| compound | space group | theory | result |
|---|---|---|---|
| Ba-Al-Bi compound Ba3AlBi3 | #64 | r2SCAN+rVV10 | formation energy relative to the convex hull 0.0 meV per atom; atomization energy per atom 3.56 eV atom⁻¹; density 6.27 g cm⁻³; DFT+SOC formation energy -0.966 eV atom⁻¹ |
| Ti-Nb-Rh-Au compound TiNbRhAu | #99 | r2SCAN meta-GGA | mean Bader atomic volume of titanium 10.3 Å³; mean Bader atomic volume of niobium 14.3 Å³; mean Bader atomic volume of rhodium 18.7 Å³; mean Bader atomic volume of gold 21.2 Å³ |
| Ni-Ir-Pt compound NiIrPt2 | #160 | r2SCAN meta-GGA | calculated E_gap 0.00 eV |
| cerium yttrium nitride Ce5Y3N8 | #166 | r2SCAN meta-GGA | distance between the nearest yttrium and nitrogen atoms 2.48 angstrom; distance between the nearest cerium and nitrogen atoms 2.50 angstrom |
| Cu6Au5Si | Immm | r2SCAN meta-GGA | ε″ (interband, 3 eV) 7.7; ε″ (interband, 5 eV) 5.7 |
| C14H13NO3S | #2 | r2SCAN+rVV10 | Vzz at the N nucleus -8.92 ×10²¹ V/m²; N-site field-gradient asymmetry parameter 0.38; modulus of the nitrogen nuclear quadrupole coupling e²Qq/h 4.41 MHz; highest nuclear quadrupole resonance frequency of nitrogen 3.73 MHz; Vzz at the S nucleus 5.93 ×10²¹ V/m²; S-site field-gradient asymmetry parameter 0.20 |
| rubidium plutonium bromide Rb2Pu2Br7 | #65 | r2SCAN+rVV10 | total DOS at the Fermi energy calculated with SOC 0.87 per eV per atom |
| Mn-Au-Zn compound MnAu2Zn5 | #139 | r2SCAN meta-GGA | largest sphere-integrated spin magnetisation 3.57 Bohr magnetons |